## rock salt AlN with Mg on 8.33% of the cation sites and Si on 8.33% of the cation sites, stress-free, one quasi-random Al40Mg4Si4N48 cell
r2SCAN results
remark: not checked against measurements
a-axis length: 4.045 Å

## rutile IrO2
r2SCAN results
unit cell dimension a: 4.4879 Å
unit-cell parameter c: 3.1614 Å
lab value: a = 4.49, c = 3.14 Å (rutile)

## SrCu2Ga in R-3m
PBEsol results
lattice parameter a (hexagonal setting): 4.214 Å
c_hex: 15.807 Å

## InP in F-43m, under a constant hydrostatic tension of 2 GPa
RPBE results
unit cell dimension a: 6.099 Å
lab value: InP (cubic, F-43m) at ambient pressure: a = 5.87 Å (single crystal)

## B3-type GaN with In at 25% cation-site occupancy, zero stress, one Ga36In12N48 special quasirandom structure (SQS)
LDA results
remark: not checked against measurements
a-axis length: 4.575 Å

## perovskite PbTiO3, (001) film at +1% biaxial strain, space group Amm2, pseudocubic axes a ≤ b
LDA results
remark: not checked against measurements
unit-cell dimension a: 3.962 Å
unit cell parameter b: 3.962 Å
unit cell parameter c: 3.843 Å
unit-cell volume per formula unit (V/Z): 60.32 Å³
mean interoctahedral B–X–B bond angle: 167.7 deg

## Ga,Ta-codoped polar orthorhombic Hf0.5Zr0.5O2 (Pca2₁) with 6.25% Ga and 6.25% Ta on the cation sites, zero stress, one Hf14Zr14Ga2Ta2O64 special quasirandom structure (SQS)
LDA results
remark: not checked against measurements
a-axis length: 5.196 Å
b-axis lattice parameter: 4.969 Å
c lattice parameter: 4.997 Å

## Sr,Ta-codoped polar orthorhombic ZrO2 (Pca2₁) with 3.12% Sr and 6.25% Ta on the cation sites, zero stress, one Zr29Ta2SrO64 special quasirandom structure (SQS)
r2SCAN+rVV10 results
remark: not checked against measurements
a-axis length: 5.277 Å
b-axis lattice parameter: 5.066 Å
c lattice parameter: 5.091 Å

## layered hexagonal phase of Al0.67Sc0.33N containing magnesium at 2.08% and titanium at 2.08% of the cation sites, constrained to stay flat, zero stress, one Al30Sc16TiMgN48 special quasirandom structure (SQS)
r2SCAN results
remark: not checked against measurements
a-axis length: 3.443 Å
c lattice parameter: 4.292 Å

## 180° domain boundary on (11-20) in wurtzite Al0.583Sc0.417N, (11-20) armchair IDB, one 240-site random-alloy cell
r2SCAN+rVV10 results
a_single-domain: 3.317 Å
unit-cell parameter c in the single-domain state: 4.935 Å

## wurtzite AlN with Be on 16.7% of the cation sites and Sn on 16.7% of the cation sites, stress-free, one quasi-random Al32Be8Sn8N48 cell
r2SCAN+rVV10 results
remark: not checked against measurements
a-axis length: 3.128 Å
c lattice parameter: 5.022 Å

## CaZn5 in P6/mmm
PBEsol results
unit cell dimension a: 5.2796 Å
unit-cell parameter c: 4.1569 Å
lab value: a = 5.427, c = 4.199 Å (CaCu5 type)